Calculated properties

## cubic yttrium oxide, bismuth atom occupying an yttrium lattice site, charge -3, spin 1/2, on the Y site with 6 O at a mean 2.28 Å, about C1 symmetry, nucleus: O with 4 Y at 2.23 to 2.33 Å, 3.49 Å from the atom with the most spin
PBEsol on HSE06 geometries results
remark: this charge is never the stable one
isotropic ¹⁷O hyperfine coupling a: -11.6 MHz
axial ¹⁷O hyperfine coupling b (A∥ = a + 2b): -3.15 MHz
quadrupole coupling eQVzz/h of ¹⁷O: -1.18 MHz
net spin on the atom (in its Voronoi cell): 0.037 electrons

## oxidative addition IrH(PF₃)₃(g) + HCl(g) → IrH₂Cl(PF₃)₃(g)
ωB97X-D3(BJ) results
Cl-H distance (broken bond, in the product): 2.93 Å
Cl-H Mayer bond order (broken bond, in the product): 0.00
Ir-Cl distance (new bond in the product): 2.43 Å
Ir-Cl Mayer bond order (new bond in the product): 0.61
Ir-H distance (new bond in the product): 1.62 Å
Ir-H Mayer bond order (new bond in the product): 0.75

## interstitial H in amorphous In2O3 (in cells of 150 atoms), simulation cell of 150 atoms, sample ID 4
DFT-HSE06 results
remark: a learned potential made the glass; not checked against measurements; the RPA puts such levels lower in energy
transition level below conduction band (+1/-1, between each charge's most stable site, counting only the hydride at -1): -1.57 eV
transition level below conduction band (+1/-1, between each charge's most stable site): -0.98 eV

## HZO [Pc, no. 7], aluminum atom occupying a zirconium lattice site adjacent to a gallium atom occupying a hafnium lattice site, polar orthorhombic phase, Hf and Zr in alternate (001) planes, charge -2, atom: O with 1 Al at 1.87 Å, 1 Ga at 1.91 Å and 1 Zr at 2.20 Å, 1.9 Å from the defect
PBEsol ΔSCF on r2SCAN geometries results
remark: such values missed their lab check
core-level O 1s binding-energy shift (relative to the same site in the perfect crystal): -0.28 eV
core-level O 1s binding-energy shift (relative to the mean over O's sites in the perfect crystal): -0.50 eV

## bare (110)-oriented Cu, band of the symmetric C-H stretch of CH3 bonded to Si (3 modes per cell) at the reacting site after the step SiMe3(NMe2) → SiMe3* + NMe2*, computational cell 1.1 nm² in area
r2SCAN+rVV10 results
remark: not checked against measurements; the product may have lower forms
infrared intensity (per cell, field normal to the surface): 8.7 km/mol

## CH₃CH₂I* → CH₃CHI* + H* on Ru(0001) already carrying 4.9 × 10¹⁴ I adatoms/cm², slab area 1.02 × 10⁻¹⁴ cm² per cell
RPBE//rev-vdW-DF2 results
remark: the reactant is unbound in this method, so this means little
activation barrier from the adsorbed reactant: 1.56 eV

## argon solute at the Σ3[11̄0](111) symmetrical tilt grain boundary in body-centered cubic molybdenum, Mo substitutional site, 1.3 Å off the boundary plane, 1 solute/0.69 nm²
DFT-r2SCAN results
remark: this method missed its lab check
segregation energy from a substitutional site in bulk Mo (negative if bound): -1.91 eV

## reactant complex of the gas-phase ligand exchange MoO2(acac)2 + SiH2Cl2 → MoO2(acac)Cl + SiH2ClOC(CH3)(CHC(CH3)(O)), singlet; acac: acetylacetonate
PBE0-D3(BJ)//ωB97X-D3(BJ) results
remark: not checked against measurements
enthalpy at 298 K relative to the separated reactants: -27.7 kJ/mol